When a substitutional copper impurity at the gold site (CuAu) in Au1 C1 Nb2 in R-3m, no. 166 (1 in 7) is calculated with hybrid DFT (HSE06), the energy of substitution is 0.72 eV.
We ran DFT-PBEsol on Ba1 Ca2 O12 Sr3 Tc2 in P-4, no. 81 and found that its E_form is -2.49 eV/atom.